Calculated properties

## pre-reactive complex for gas-phase ligand exchange between RhF₆ and Zn(C₂H₅)₂ to form Rh(C₂H₅)F₅ and Zn(C₂H₅)F, quartet state
ωB97M-V//ωB97X-D3(BJ) results
remark: not checked against measurements
relative enthalpy ΔH at 298 K (isolated reactants taken as zero): -436.2 kJ/mol

## OH-terminated m-HfO₂(-111) (terminal OH: 2.3 nm⁻², bridging OH: 2.3 nm⁻²), surface O atom (bonded to 3 Hf, and to Zr of the adsorbate; 1.2 Å below the adsorbate-free surface's top heavy atom) beside the adsorbed product of the step O-Zr(NMe2)3* + H2O → O-Zr(NMe2)2(OH)* + HNMe2 (earlier: Zr(NMe2)4 binds at O-H and loses NMe2 as HNMe2), adsorbate coverage of 0.76 per nm²
r2SCAN on r2SCAN+rVV10 geometries results
remark: the product may have lower forms
ground-state Bader charge of O: -1.37 e
q_Bader(O) with the core hole (hole charge included): -0.84 e

## c-In₂O₃, Mg–Si complex (Mg_In–Si_In), charge +1, spin 1/2, on the In site with 6 O at a mean 2.18 Å and the In site with 6 O at a mean 2.19 Å, about C1 symmetry, nucleus: In with 6 O at 2.13 to 2.23 Å, 4.76 Å from the atom with the most spin
r2SCAN on HSE06 geometries results
remark: a lower, rearranged state exists; the isotropic part lacks core polarization
isotropic part of the ¹¹⁵In hyperfine interaction: -24.3 MHz
axial hyperfine parameter b for indium-115 (with A∥ = a + 2b): 1.72 MHz

## ZrO₂:(Sc,Mo) in the polar Pca2₁ phase, on 6.25% and 3.12% of cation sites respectively, fully relaxed at zero stress, one Zr₂₉Sc₂MoO₆₄ special quasirandom structure, uniform switching path that exchanges the polar and spacer layers
r2SCAN+rVV10 results
remark: not checked against measurements; the band's highest image may be no saddle; another path to the same state is lower
ΔEsw (switching barrier): 92.2 meV per formula unit

## fluorinated anatase TiO2(001), with 4.7 terminal F per nm², after replacing 1.6 O per nm² by 2 F each, reaction O(surface) + F2(g) → 2 F(surface) + 1/2 O2(g), 1.28 nm² cell
rev-vdW-DF2//r2SCAN+rVV10 results
remark: not checked against measurements; a rebuilt layer, which a real surface needn't reach
ΔEr averaged over coverage from 0 to this value: -4.26 eV

## shorted FeCAP made of (001)-oriented Pca21 ZrO₂ and W(110) electrodes, 8 cation planes thick, bcc W strained to fit the film, abrupt single-domain model, polarization counted from cubic fluorite, with 1 O removed for each outermost cation at its top interface, polarized away from the top interface
PBEsol on r2SCAN+rVV10 geometries results
remark: not checked against measurements; includes any change in the interface's reconstruction
uncorrected energy cost of removing oxygen from the stoichiometric interface, with O₂ at 0 K as reference: 4.20 eV per O removed

## amorphous In-Zn-O with In:Zn = 5:1, O atom (bonded to 3 In; to 2 In and 1 Zn without the defect; 3.13 Å from the defect) at interstitial H (charge -1; as H on metal; nearest metals Zn at 1.7 Å, In at 2.2 Å, In at 2.4 Å, Zn at 3.1 Å and In at 3.1 Å)
HSE06 on r2SCAN geometries results
remark: such values missed their lab check; a learned potential made the glass; usually not the lowest form at this charge; includes a lasting rearrangement of the glass
C_Q(¹⁷O): 3.87 MHz

## the aqueous conversion of [Hf(C3H2O4)(OH)(H2O)5]⁺ (square antiprismatic, singlet, ligand bound by 2 carboxyl O) to [Hf(C3H2O4)(OH)(H2O)4]⁺ (pentagonal bipyramidal, singlet, ligand bound by 2 carboxyl O), balanced by liquid water; ligand, in any protonation state: malonate
r2SCAN-D4/SMD//B3LYP-D4 with no outer waters results
remark: not checked against measurements
standard Gibbs free energy change at 25 °C: -15.1 kJ/mol

## interstitial H in amorphous InGaZnO4 of low density (5.24 g/cm³)
HISS + transition-state theory with r2SCAN prefactors results
remark: a learned potential made the glass; the activation energy is too high, to judge by measurements
SD over samples of the activation energy for defect diffusion (charge +1, 100–400 °C): 0.17 eV

## (0001)-oriented wurtzite Al₀.₆₇Sc₀.₃₃N between shorted (110)-oriented molybdenum electrodes, 8 cation planes thick, ordered alloy with zigzag chains of the rarer cation, bcc Mo strained to fit the film, single domain, with Mg in place of all the outermost cations at its top interface, polarized toward the top interface, planes counted from the interface that the polarization points away from
r2SCAN+rVV10 results
remark: not checked against measurements; an interface reacted
cation–anion polar displacement along the film normal in cation plane 1: 0.53 Å
cation–anion polar displacement along the film normal in cation plane 2: 0.50 Å
cation–anion polar displacement along the film normal in cation plane 3: 0.50 Å
cation–anion polar displacement along the film normal in cation plane 4: 0.51 Å
cation–anion polar displacement along the film normal in cation plane 5: 0.50 Å
cation–anion polar displacement along the film normal in cation plane 6: 0.49 Å

## the reaction CH3I* → CH3* + I* on Al-terminated D023-ZrAl3(110)
rev-vdW-DF2 results
remark: this method missed its lab check
forward barrier Ea,fwd, referenced to the adsorbed reactant: 0.46 eV
transition-state energy referenced to the vapour-phase reactant: -0.04 eV

## monoclinic ZrO₂ (P2₁/c, no. 14), La–Ta complex (La_Zr–Ta_Zr), charge-state-specific ground-state geometry
DD-r2SCAN results
remark: the supercell may bias an open shell's anisotropy; not checked against measurements
minimum eigenvalue of the elastic dipole tensor P(q = -1), electron chemical potential at the VBM (positive for a defect that expands the host): 9.2 eV
P2 (principal elastic dipole components ordered P1 ≤ P2 ≤ P3, positive = expansive), q = -1, EF = E_VBM: 14.9 eV
maximum principal elastic dipole, charge -1, EF − E_VBM = 0 (positive for expansion): 19.7 eV

## alpha-Al₂O₃, Ge–vacancy complex (Ge_Al–V_O), N↑ − N↓ equivalent to 1 μB at q = 0 and 0 μB at q = -1
DD-r2SCAN results
remark: such values missed their lab check
spectral width of the emission at T = 0 K (e⁻ capture, initial q = 0): 0.69 eV
luminescence band width at 0 K for capture of a hole by the defect with charge -1: 0.69 eV

## amorphous SiO₂ with an areal OH density of 4.1 groups/nm², reaction O-H* + O-TiI3* → (O)2TiI2* + HI (later ligand exchange; following O-H* + TiI4 → O-TiI3* + HI; the grafted Ti is bonded to one O and one OH of the surface), surface supercell of 1.45 nm²
rev-vdW-DF2//r2SCAN+rVV10 results
remark: not checked against measurements; one patch of a glass that a learned potential made
E_rxn to fully separated products: 0.31 eV
reaction energy to the adsorbed products, before desorption: 0.07 eV
desorption energy E_des (gaseous product): 0.24 eV

## Ru(0001) surface with a monolayer of hydrogen adsorbed at fcc hollow sites, N atom (in a molecule with no bond to the surface; bonded to 2 C and Si) of intact adsorbed SiMe3(NMe2), adsorbate coverage of 0.99 per nm²
r2SCAN on r2SCAN+rVV10 geometries results
ground-state Bader charge of N: -1.49 e

## bare β-Ga2O3(010), ordered monolayer of the phosphonic acid C4H11O3P (R-PO(OH)2 → RPO3H* + H*, R = butyl, H* on a surface anion), 4.37 molecules per nm², 3 per cell
optB88-vdW on rev-vdW-DF2 geometries results
remark: this kind of calculation missed its lab check; such changes were mostly too negative; protons moved, so the layer isn't quite the equation's product
work function change upon coating (vacuum level shift, no band bending): -1.20 eV

## (2×1) Si(100) with F on every dimer atom, one each, etch step (*Si)GeF3 → *SiF + GeF2(g) (GeF2 leaving; once the site has reacted with 2 F2; Ge in place of the reacting Si atom), cell area 1.18 nm²
ωB97M-V//r2SCAN+rVV10 results
remark: r2SCAN+rVV10 missed its lab check on barriers
E_act: 1.20 eV

## H-covered AlN(0001)-2×2 with N adatoms, neutral As atom on N's site, simulation cell of area 1.00 nm²
HSE06-D3(BJ)//r2SCAN+rVV10 results
remark: r2SCAN+rVV10 missed its lab check; includes a rearrangement of the surface
segregation energy from the sixth atomic layer to an adatom's place (negative if favourable): -4.16 eV
segregation energy from the sixth atomic layer to the second atomic layer (negative if favourable): -4.78 eV
segregation energy from the sixth atomic layer to the fourth atomic layer (negative if favourable): -0.42 eV

## β-Si3N4(10-10) with 4.5 NH2 and 4.5 NH per nm², band of the bend of NH bonded to Hf and Si (one mode per cell) at the reacting site after the step N-H* + HfCl4 → N-HfCl3* + HCl, 1.3 nm² cell
rev-vdW-DF2 results
remark: not checked against measurements; the product may have lower forms
per-cell infrared absorption intensity for light polarized normal to the surface: 69 km/mol

## TiN(111), with a full layer of NH in the places of the next N, etch step *NH + HF(g) → F (on 1 Ti) + *NH-H (HF splitting its H-F bond), 0.93 nm² cell
rev-vdW-DF2//r2SCAN+rVV10 results
remark: not checked against measurements; a surface atom is also pulled from its site
reaction energy from the separated reactants to the product: -0.29 eV

## GaSb (F-43m) with S replacing 3.12% of the Sb atoms (5.5×10²⁰ cm⁻³), neutral dopants in a periodic supercell, lattice constants fixed at the undoped r2SCAN+rVV10 values, without SOC
DFT-r2SCAN results
remark: not checked against measurements
free electrons per dopant: 1

## HI adsorbate on Ir(111) precovered with acetylacetonate (acac) at an areal density of 3.1 nm⁻², 1.61 nm² cell, acac: acetylacetonate
r2SCAN+rVV10//rev-vdW-DF2 results
remark: the same calculation in rev-vdW-DF2 missed its lab check on clean surfaces; an adsorbed state may be short-lived; the layer has a lower arrangement that the search missed; the search may have missed a lower arrangement of the layer; the clean surface was searched harder than the layer; the clean surface's cell may differ in width; it binds differently on the clean surface
change in adsorption energy relative to the clean surface (positive = weaker binding): 0.57 eV

## amorphous In-Ga-O with In:Ga = 1:1, Ga atom (bonded to 5 O; 3.99 Å from the defect) at an O vacancy holding one H (charge +1; as H on metal; the missing O was bonded to 3 In and 1 Ga; nearest metals In at 2.5 Å, In at 2.5 Å, In at 2.7 Å, Ga at 2.7 Å and In at 3.0 Å)
DFT-r2SCAN results
remark: not checked against measurements; a learned potential made the glass; includes a lasting rearrangement of the glass; without the cell's charged background, about 0.2 eV higher per unit of positive charge; with the core hole its sign may differ
initial-state Ga 1s core-level binding energy shift relative to the Ga average in the defect-free film: -0.05 eV
initial-state contribution to the Ga 1s binding energy shift, referenced to the same atom with no defect present: -0.18 eV

## Al₂O₃/GaN(0001) interface, interstitial H (charge +1; 5.3 Å into the amorphous Al2O3 from the interface at the N face (000-1) of GaN; nearest its centre are H at 0.0 Å, O at 1.0 Å and O at 1.7 Å) in a stack
PBEsol on HSE06 geometries results
remark: atoms' shifts narrowly missed their lab check; one small model of the interface; the glass has partly ordered; includes a wider rearrangement of the stack
defect-induced initial-state ΔEB(O 1s) for one atom at a distance of 3.2 Å from the defect center: 0.08 eV
defect-induced O 1s BE shift without final-state effects (one atom 3.3 Å from the defect center, lower signed value of the 2 site types there): 0.25 eV
defect-induced initial-state O 1s binding-energy shift for one atom 3.3 Å from the defect center (higher-valued of 2 site types at that distance): 0.35 eV
defect-induced initial-state ΔEB(Al 2p) for one atom at a distance of 3.4 Å from the defect center: 0.22 eV

## bare Mo(110), band of the antisymmetric C-H stretch of CH3 bonded to N (2 modes per cell) at the reacting site before the step NMe2* + H* → HNMe2 (earlier: HNMe2 dissociates at a bond to H), 1.1 nm² cell
r2SCAN+rVV10 results
remark: not checked against measurements
per-cell infrared absorption intensity for light polarized normal to the surface: 1.1 km/mol

## amorphous In-Ga oxide (In:Ga = 1:5), O atom (bonded to 3 Ga; 3.17 Å from the defect) at interstitial H (charge +1; as a hydroxyl; nearest metals Ga at 2.3 Å, Ga at 2.6 Å, Ga at 2.8 Å, Ga at 2.8 Å and Ga at 2.8 Å)
LAK on r2SCAN geometries results
remark: such values missed their lab check; a learned potential made the glass
C_Q(¹⁷O): 5.24 MHz

## wurtzite AlN (P63mc), Ge on Al's site next to Li on Al's site, charge +1, spin 1, about C1 symmetry, nucleus: Al with 4 N at 1.86 to 1.89 Å, 1.89 Å from the atom with the most spin
DD-PBE0 on HSE06 geometries results
remark: the ground state is unsure
atomic spin population (Voronoi partitioning): -0.002 electrons

## amorphous Ga-Zn oxide (Ga:Zn = 1:5), O atom (bonded to 2 Ga and 2 Zn; 3.45 Å from the defect) at interstitial H (charge -1; as H on metal; nearest metals Zn at 1.7 Å, Zn at 1.8 Å, Zn at 2.9 Å, Zn at 3.0 Å and Ga at 3.1 Å)
DFT-r2SCAN results
remark: such values missed their lab check; a learned potential made the glass; usually not the lowest form at this charge
C_Q(¹⁷O): 4.03 MHz
quadrupole asymmetry parameter η: 0.68

## GaN, B–Mn complex (B_Ga–Mn_Ga), C1 geometry, q = +1
RPBE at r2SCAN's lattice results
mean separation of the defect's boron atom from 4 neighbouring nitrogen atoms: 1.646 Å

## extra O atom at an interstitial site near the amorphous Al₂O₃/amorphous InGaZnO₄ interface, 4.4 Å from interface 1 in a-InGaZnO₄, bonded to 2 O for q = +2 and to 2 Ga + 1 Zn for q = -2
DFT-HSE06 results
remark: one site in one model; shallow levels aren't counted; includes a wider rearrangement of the stack; the defect moves or rebonds away from this site; its depth differs with its charge
lowest-formation-energy charge state with the Fermi level at the valence band edge of amorphous InGaZnO₄: 2 e
stable charge state with the Fermi level at the conduction band minimum of a-InGaZnO₄: -2 e

## cubic Ta (Im-3m, no. 229), interstitial chlorine atom at the 71° 1/2⟨111⟩ dislocation (mixed character), b = 1/2⟨111⟩, line direction ⟨111⟩, slip plane (110), defect spacing of 8.5 Å along the line
RPBE on PBEsol geometries results
remark: the same calculation in r2SCAN missed its lab check
binding energy to the dislocation (positive = attractive): 1.45 eV

## MgO, Ti–vacancy complex (Ti_Mg–V_O), charge 0, spin 1, about C4v symmetry, nucleus: O with 6 Mg at 2.09 to 2.12 Å, 3.59 Å from the atom with the most spin, mean of 4 alike
PBEsol on HSE06 geometries results
¹⁷O hyperfine coupling (Axx + Ayy + Azz)/3: -3.95 MHz
anisotropic ¹⁷O hyperfine coupling constant b (A∥ = a + 2b): -0.82 MHz
¹⁷O quadrupole coupling constant: -0.03 MHz
atomic spin population (Voronoi partitioning): 0.010 electrons